First-principles data

the gas-phase DEA reaction SiHFClBr + e⁻ → SiHClBr⁻ + F was studied in ωB97M-V//ωB97X-D3(BJ) (remark: not checked against measurements), where its thermodynamic threshold (T = 0 K) equals 4.05 eV.

Within harmonic transition-state theory on r²SCAN+rVV10//rev-vdW-DF2, the reaction Al(CH2CHCH2)I2* → AlI2* + CH2CHCH2* on Al/Ir-terminated IrAl(110) (remark: the same calculation in rev-vdW-DF2 missed its lab check on barriers) is found to have a log₁₀ of the forward rate constant k$_f$ (s⁻¹) at 200 °C of 1.2, a log₁₀ of the forward rate constant k$_f$ (s⁻¹) at 300 °C of 3.4, a log₁₀ of the forward rate constant k$_f$ (s⁻¹) at 400 °C of 4.9, a common logarithm of the rate constant of the back reaction in s⁻¹ per site, at 300 °C and unit coverages of 3.7 and a log10 of the reaction probability per incident gas molecule at 300 °C of 0.0.